Q: What does transition-state theory on RPBE//r2SCAN+rVV10 give for the reaction O-W(NtBu)2(NMe2)* + H2 → O-WH(NtBu)2* + HNMe2 (co-reactant's ligand exchange; following O-H* + W(NtBu)2(NMe2)2 → O-W(NtBu)2(NMe2)* + HNMe2; the grafted W is bonded to one O of the surface) on (101) surface of α-cristobalite SiO2 with 4.9 Q³ silanols per nm² (lateral cell size 1.63 nm²) (remark: r2SCAN+rVV10 missed its lab check on barriers)?
A: The log10 of the rate of crossing the barrier in s⁻¹ (from the gas at 1 Torr, per free site, 100 °C) is -20.2, the log10 of the rate of crossing the barrier in s⁻¹ (from the gas at 1 Torr, per free site, 200 °C) is -15.2, the log10 of the rate of crossing the barrier in s⁻¹ (from the gas at 1 Torr, per free site, 300 °C) is -11.9 and the log10 of the rate of crossing the barrier in s⁻¹ (from the gas at 1 Torr, per free site, 400 °C) is -9.6.

Task: estimate the transition-state theory on ωB97M-V//r2SCAN+rVV10 result for the reaction H(g) + SiH2Cl* → SiH2* + HCl(g) (abstraction by a radical) at a surface Si atom on otherwise H-covered 3C-SiC(001)-2×1 (a neighbouring Si bears H, 1.52 nm² cell) (remark: r2SCAN+rVV10 missed its lab check on barriers).
Answer: log10 of the rate of crossing the barrier in s⁻¹ (from the gas at 1 Torr, per free site, 1100 °C) 3.1, log10 of the rate of crossing the barrier in s⁻¹ (from the gas at 1 Torr, per free site, 1350 °C) 3.5 and log10 of the rate of crossing the barrier in s⁻¹ (from the gas at 1 Torr, per free site, 1600 °C) 3.9

Q: What does transition-state theory on r2SCAN+rVV10 give for the ligand transfer F* + BCl3 → Cl* + BFCl2, which hands Cl to a top Al atom (originally bonded to 2 O and 2 F) on fluorinated α-Al2O3(0001) with 10.2 F/nm² (A = 1.37 nm² per surface cell) (remark: this method missed its lab check on barriers; a lower path may exist; the starting site has a lower form)?
A: The log10 of the rate of crossing the barrier in s⁻¹ (from the gas at 1 Torr, per free site, 350 °C) is 4.2.

Q: What does transition-state theory on rev-vdW-DF2//r2SCAN+rVV10 give for the etch step (*N)HfF3 + HCl(g) → *NH + HfClF3(g) (HCl breaking the last Hf-N back bond; once the site has reacted with 2 HF; Hf in place of the reacting Si atom; the site also has a dative bond to *NH2) on β-Si3N4(0001) passivated by 6.0 NH2 and 6.0 NH per nm² (A = 1.50 nm² per surface cell) (remark: r2SCAN+rVV10 missed its lab check on barriers; a higher saddle may lie on the way)?
A: The log10 of the rate of crossing the barrier in s⁻¹ (from the gas at 1 Torr, per free site, 250 °C) is -4.8, the log10 of the rate of crossing the barrier in s⁻¹ (from the gas at 1 Torr, per free site, 600 °C) is -2.1, the log10 of the rate constant of crossing the barrier in s⁻¹ (from the adsorbed state, 25 °C) is -13.1, the log10 of the rate constant of crossing the barrier in s⁻¹ (from the adsorbed state, 250 °C) is -2.1 and the log10 of the rate constant of crossing the barrier in s⁻¹ (from the adsorbed state, 600 °C) is 3.8.

Q: What does transition-state theory on rev-vdW-DF2//r2SCAN+rVV10 give for the etch step (*NH)(*O)SiF2 + HF(g) → (*NH)SiF3 + *OH (HF breaking the Si-O back bond, with a neighbouring group of the surface as the proton's relay; once the site has reacted with 1 HF) on amorphous Si2N2O surface with 1.7 NH2/nm², 3.4 OH/nm² and 3.4 NH/nm² (reacting Si with initial Si–F 1.58, 1.60 Å, Si–O 1.62 Å and Si–N 1.68 Å, 1.62 Å bond cleaved, 1.18 nm² supercell) (remark: r2SCAN+rVV10 missed its lab check on barriers; a higher saddle may lie on the way; its edge-sharing tetrahedra may be unusually reactive; one patch of a glass that a learned potential made; one site of one small amorphous model; the surface is metastable, as it has a lower form)?
A: The log10 of the rate of crossing the barrier in s⁻¹ (from the gas at 1 Torr, per free site, 250 °C) is 0.4, the log10 of the rate of crossing the barrier in s⁻¹ (from the gas at 1 Torr, per free site, 600 °C) is 0.9, the log10 of the rate constant of crossing the barrier in s⁻¹ (from the adsorbed state, 25 °C) is -6.6, the log10 of the rate constant of crossing the barrier in s⁻¹ (from the adsorbed state, 250 °C) is 1.4 and the log10 of the rate constant of crossing the barrier in s⁻¹ (from the adsorbed state, 600 °C) is 5.7.

Task: estimate the transition-state theory on r2SCAN+rVV10 result for the reaction O-AlMe(OiPr)* + H2O → O-Al(OH)(OiPr)* + CH4 (co-reactant's ligand exchange; following O-H* + AlMe2(OiPr) → O-AlMe(OiPr)* + CH4; the grafted Al is bonded to one O and one OH of the surface) on amorphous Ta2O5 with 4.7 OH/nm² (lateral cell area of 1.27 nm²) (remark: this method missed its lab check on barriers; one patch of a glass that a learned potential made).
Answer: log10 of the rate of crossing the barrier in s⁻¹ (from the gas at 1 Torr, per free site, 100 °C) -0.1, log10 of the rate of crossing the barrier in s⁻¹ (from the gas at 1 Torr, per free site, 200 °C) 0.3, log10 of the rate of crossing the barrier in s⁻¹ (from the gas at 1 Torr, per free site, 300 °C) 0.6, log10 of the rate of crossing the barrier in s⁻¹ (from the gas at 1 Torr, per free site, 400 °C) 0.8, log10 of the rate constant of crossing the barrier in s⁻¹ (from the adsorbed state, 100 °C) 1.4 and log10 of the rate constant of crossing the barrier in s⁻¹ (from the adsorbed state, 200 °C) 3.8

Task: estimate the transition-state theory on ωB97M-V//r2SCAN+rVV10 result for the ligand transfer F* + SiHCl(CH3)2 → Cl* + SiHF(CH3)2, which hands Cl to a top Ga atom (originally bonded to 5 F) on amorphous GaF3 (A = 1.39 nm² per surface cell) (remark: r2SCAN+rVV10 missed its lab check on barriers; one site of one small amorphous model).
Answer: log10 of the rate of crossing the barrier in s⁻¹ (from the gas at 1 Torr, per free site, 150 °C) 3.6, log10 of the rate of crossing the barrier in s⁻¹ (from the gas at 1 Torr, per free site, 250 °C) 2.9, log10 of the rate of crossing the barrier in s⁻¹ (from the gas at 1 Torr, per free site, 350 °C) 2.5, log10 of the rate constant of crossing the barrier in s⁻¹ (from the adsorbed state, 150 °C) 9.3, log10 of the rate constant of crossing the barrier in s⁻¹ (from the adsorbed state, 250 °C) 9.9 and log10 of the rate constant of crossing the barrier in s⁻¹ (from the adsorbed state, 350 °C) 10.3

Task: estimate the transition-state theory on rev-vdW-DF2//r2SCAN+rVV10 result for the reaction Ga(CH3)3(g) + H* → Ga(CH3)2* + CH4(g) (exchange with a surface group; the two bonds swap partners) at a surface Sn atom next to Ge on H-covered Ge(001)-2×1 (lateral cell area of 2.56 nm²) (remark: not checked against measurements).
Answer: log10 of the rate of crossing the barrier in s⁻¹ (from the gas at 1 Torr, per free site, 300 °C) -2.5, log10 of the rate of crossing the barrier in s⁻¹ (from the gas at 1 Torr, per free site, 400 °C) -2.0, log10 of the rate of crossing the barrier in s⁻¹ (from the gas at 1 Torr, per free site, 500 °C) -1.7, log10 of the rate constant of crossing the barrier in s⁻¹ (from the adsorbed state, 300 °C) 6.4, log10 of the rate constant of crossing the barrier in s⁻¹ (from the adsorbed state, 400 °C) 7.3 and log10 of the rate constant of crossing the barrier in s⁻¹ (from the adsorbed state, 500 °C) 7.9

Q: What does transition-state theory on rev-vdW-DF2//r2SCAN+rVV10 give for the etch step (*Ge)3GeF + H2O(g) → (*Ge)3Ge(OH) + HF(g) (H2O replacing F) on Ge(111), with one F on each top Ge atom (1.25 nm² cell) (remark: r2SCAN+rVV10 missed its lab check on barriers)?
A: The log10 of the rate of crossing the barrier in s⁻¹ (from the gas at 1 Torr, per free site, 25 °C) is 0.0, the log10 of the rate of crossing the barrier in s⁻¹ (from the gas at 1 Torr, per free site, 250 °C) is 0.8, the log10 of the rate of crossing the barrier in s⁻¹ (from the gas at 1 Torr, per free site, 600 °C) is 1.3, the log10 of the rate constant of crossing the barrier in s⁻¹ (from the adsorbed state, 25 °C) is 3.4, the log10 of the rate constant of crossing the barrier in s⁻¹ (from the adsorbed state, 250 °C) is 7.0 and the log10 of the rate constant of crossing the barrier in s⁻¹ (from the adsorbed state, 600 °C) is 8.8.

Q: What does transition-state theory on HSE06-D3(BJ)//r2SCAN+rVV10 give for the etch step (*C)2(*CH)CH + HCl(g) → (*C)2(*CH)CCl + H2(g) (HCl replacing H) on diamond(100)-(2×1):H, one H per dimer carbon atom (1.01 nm² slab model) (remark: r2SCAN+rVV10 missed its lab check on barriers)?
A: The log10 of the rate of crossing the barrier in s⁻¹ (from the gas at 1 Torr, per free site, 25 °C) is -49.9, the log10 of the rate of crossing the barrier in s⁻¹ (from the gas at 1 Torr, per free site, 250 °C) is -26.6, the log10 of the rate of crossing the barrier in s⁻¹ (from the gas at 1 Torr, per free site, 600 °C) is -13.9, the log10 of the rate constant of crossing the barrier in s⁻¹ (from the adsorbed state, 25 °C) is -44.0 and the log10 of the rate constant of crossing the barrier in s⁻¹ (from the adsorbed state, 250 °C) is -19.8.

Q: What does transition-state theory on rev-vdW-DF2//r2SCAN+rVV10 give for the etch step F2(g) → F (on 1 O) + F (on 1 Ti) (F2 breaking its F-F bond) on bare anatase TiO2(101) (1.16 nm² cell) (remark: not checked against measurements)?
A: The log10 of the rate of crossing the barrier in s⁻¹ (from the gas at 1 Torr, per free site, 250 °C) is 4.7 and the log10 of the rate of crossing the barrier in s⁻¹ (from the gas at 1 Torr, per free site, 600 °C) is 4.1.

Q: What does transition-state theory on rev-vdW-DF2//r2SCAN+rVV10 give for the etch step *GaF + HCl(g) → *GaF-Cl + H (on 1 N) (HCl splitting its H-Cl bond) on GaN(10-10) with each surface Ga terminated by one F and each surface N by one H (0.99 nm² slab model) (remark: not checked against measurements)?
A: The log10 of the rate of crossing the barrier in s⁻¹ (from the gas at 1 Torr, per free site, 25 °C) is -32.7, the log10 of the rate of crossing the barrier in s⁻¹ (from the gas at 1 Torr, per free site, 250 °C) is -17.6, the log10 of the rate of crossing the barrier in s⁻¹ (from the gas at 1 Torr, per free site, 600 °C) is -9.5, the log10 of the rate constant of crossing the barrier in s⁻¹ (from the adsorbed state, 25 °C) is -29.8, the log10 of the rate constant of crossing the barrier in s⁻¹ (from the adsorbed state, 250 °C) is -12.2 and the log10 of the rate constant of crossing the barrier in s⁻¹ (from the adsorbed state, 600 °C) is -2.8.

Q: What does transition-state theory on r2SCAN+rVV10 give for the etch step CH3Cl(g) → CH3 (on 1 P) + Cl (on 1 In) (CH3Cl breaking its C-Cl bond) on pristine InP(110) surface (A = 1.47 nm² per surface cell) (remark: not checked against measurements)?
A: The log10 of the rate of crossing the barrier in s⁻¹ (from the gas at 1 Torr, per free site, 25 °C) is 2.0, the log10 of the rate of crossing the barrier in s⁻¹ (from the gas at 1 Torr, per free site, 250 °C) is 2.0, the log10 of the rate of crossing the barrier in s⁻¹ (from the gas at 1 Torr, per free site, 600 °C) is 2.2, the log10 of the rate constant of crossing the barrier in s⁻¹ (from the adsorbed state, 25 °C) is 3.4, the log10 of the rate constant of crossing the barrier in s⁻¹ (from the adsorbed state, 250 °C) is 7.2 and the log10 of the rate constant of crossing the barrier in s⁻¹ (from the adsorbed state, 600 °C) is 9.2.

Q: What does transition-state theory on RPBE//r2SCAN+rVV10 give for the reaction N2H4 → NHNH2* + H* (dissociative adsorption) on clean monoclinic WO3(001) (lateral cell area of 1.08 nm²) (remark: r2SCAN+rVV10 missed its lab check on barriers; charge probably enters the slab's conduction band, so it's sensitive to the k-mesh and method)?
A: The log10 of the rate of crossing the barrier in s⁻¹ (from the gas at 1 Torr, per free site, 400 °C) is -1.8, the log10 of the rate constant of crossing the barrier in s⁻¹ (from the adsorbed state, 100 °C) is 1.2, the log10 of the rate constant of crossing the barrier in s⁻¹ (from the adsorbed state, 200 °C) is 3.7, the log10 of the rate constant of crossing the barrier in s⁻¹ (from the adsorbed state, 300 °C) is 5.3 and the log10 of the rate constant of crossing the barrier in s⁻¹ (from the adsorbed state, 400 °C) is 6.4.

Task: estimate the transition-state theory on HSE06-D3(BJ)//r2SCAN+rVV10 result for the etch step *AsH + HCl(g) → Cl (on 1 In) + *AsH-H (HCl splitting its H-Cl bond; once the site has reacted with 1 HCl) on clean In0.5Ga0.5As(110) (1.46 nm² slab model) (remark: not checked against measurements; a barrierless path may exist; the alloy is an ordered stand-in).
Answer: log10 of the rate of crossing the barrier in s⁻¹ (from the gas at 1 Torr, per free site, 250 °C) 1.6, log10 of the rate of crossing the barrier in s⁻¹ (from the gas at 1 Torr, per free site, 600 °C) 2.2, log10 of the rate constant of crossing the barrier in s⁻¹ (from the adsorbed state, 25 °C) -2.2, log10 of the rate constant of crossing the barrier in s⁻¹ (from the adsorbed state, 250 °C) 4.4 and log10 of the rate constant of crossing the barrier in s⁻¹ (from the adsorbed state, 600 °C) 7.9

Task: estimate the transition-state theory on RPBE//r2SCAN+rVV10 result for the ligand transfer F* + CCl4 → Cl* + CFCl3, which hands Cl to a top Al atom (originally bonded to 4 F and 2 O) on amorphous AlOF (A = 1.39 nm² per surface cell) (remark: r2SCAN+rVV10 missed its lab check on barriers; a higher saddle may lie on the way; one site of one small amorphous model; the starting site has a lower form; this method's largest rise lies between other states).
Answer: log10 of the rate of crossing the barrier in s⁻¹ (from the gas at 1 Torr, per free site, 150 °C) -18.5, log10 of the rate of crossing the barrier in s⁻¹ (from the gas at 1 Torr, per free site, 250 °C) -14.6 and log10 of the rate of crossing the barrier in s⁻¹ (from the gas at 1 Torr, per free site, 350 °C) -12.0

Q: What does transition-state theory on r2SCAN+rVV10 give for the etch step (*Ge)2(*SiH)Ge• + CHF3(g) → (*Ge)2(*SiH)GeF + CHF2(g) (the dangling bond taking F from CHF3) on (100) surface of Si0.5Ge0.5 in the 2×1 reconstruction with one H at each end of every dimer (1.22 nm² slab model) (remark: this method missed its lab check on barriers; one random arrangement of the alloy; semilocal DFT tends to lower or remove radicals' barriers)?
A: The log10 of the rate of crossing the barrier in s⁻¹ (from the gas at 1 Torr, per free site, 25 °C) is -17.4, the log10 of the rate of crossing the barrier in s⁻¹ (from the gas at 1 Torr, per free site, 250 °C) is -8.5, the log10 of the rate of crossing the barrier in s⁻¹ (from the gas at 1 Torr, per free site, 600 °C) is -3.6, the log10 of the rate constant of crossing the barrier in s⁻¹ (from the adsorbed state, 25 °C) is -10.1 and the log10 of the rate constant of crossing the barrier in s⁻¹ (from the adsorbed state, 250 °C) is -0.2.

Task: estimate the transition-state theory on RPBE//r2SCAN+rVV10 result for the reaction O-W(NtBu)2(NMe2)* + H2O → O-W(NtBu)2(OH)* + HNMe2 (co-reactant's ligand exchange; following O-H* + W(NtBu)2(NMe2)2 → O-W(NtBu)2(NMe2)* + HNMe2; the grafted W is bonded to two O of the surface) on hydroxylated monoclinic HfO2(-111), with 2.3 terminal OH and 2.3 bridging OH per nm² (1.31 nm² cell) (remark: r2SCAN+rVV10 missed its lab check on barriers; a higher saddle may lie on the way; the barrier may be largely the molecule's release from another site).
Answer: log10 of the rate of crossing the barrier in s⁻¹ (from the gas at 1 Torr, per free site, 300 °C) -7.4, log10 of the rate of crossing the barrier in s⁻¹ (from the gas at 1 Torr, per free site, 400 °C) -5.8, log10 of the rate constant of crossing the barrier in s⁻¹ (from the adsorbed state, 100 °C) -8.3, log10 of the rate constant of crossing the barrier in s⁻¹ (from the adsorbed state, 200 °C) -3.6, log10 of the rate constant of crossing the barrier in s⁻¹ (from the adsorbed state, 300 °C) -0.5 and log10 of the rate constant of crossing the barrier in s⁻¹ (from the adsorbed state, 400 °C) 1.7

Task: estimate the transition-state theory on r2SCAN+rVV10 result for the reaction O-ZnMe* + H2O → O-Zn(OH)* + CH4 (co-reactant's ligand exchange; following O-H* + ZnMe2 → O-ZnMe* + CH4; the grafted Zn is bonded to one O and one OH of the surface) on wurtzite ZnO(0001) with a bridging hydroxyl coverage of 5.6 OH/nm² (lateral cell area of 1.08 nm²) (remark: this method missed its lab check on barriers; a lower path may exist; the barrier may be largely the molecule's release from another site; the polar slab has an unscreened field).
Answer: log10 of the rate of crossing the barrier in s⁻¹ (from the gas at 1 Torr, per free site, 300 °C) 1.0, log10 of the rate of crossing the barrier in s⁻¹ (from the gas at 1 Torr, per free site, 400 °C) 1.1, log10 of the rate constant of crossing the barrier in s⁻¹ (from the adsorbed state, 100 °C) -3.0, log10 of the rate constant of crossing the barrier in s⁻¹ (from the adsorbed state, 200 °C) 0.3, log10 of the rate constant of crossing the barrier in s⁻¹ (from the adsorbed state, 300 °C) 2.5 and log10 of the rate constant of crossing the barrier in s⁻¹ (from the adsorbed state, 400 °C) 4.1